DFT results

r²SCAN gives AlIn2PdPtRhZr3 (Pm) (remark: doubtful: the cell and its end members may not have kept one structure) a ΔE_mix vs. Amm2 Zr3Rh2PdAlIn2 and Amm2 Zr3Pt2PdAlIn2 of -8.062 meV atom⁻¹.